diamond cubic silicon, interstitial carbon paired with a substitutional aluminum dopant, charge -1, Cs symmetry; HSE06 at r2SCAN's lattice; mean distance from C to 3 Si neighbours (for the defect's C, 64-site cell, one k-point): 1.777 Å
sinoite (disilicon dinitride oxide), oxygen vacancy paired with nitrogen-site carbon, charge 0, C1 symmetry; PBEsol at r2SCAN's lattice; mean distance from C to 3 Si neighbours (for the defect's C): 1.826 Å
low quartz (silica), interstitial lithium paired with oxygen-site carbon, charge 0, C1 symmetry; PBEsol at r2SCAN's lattice (remark: further local modes may be missing); mean distance from C to 3 Si neighbours (for the defect's C): 1.841 Å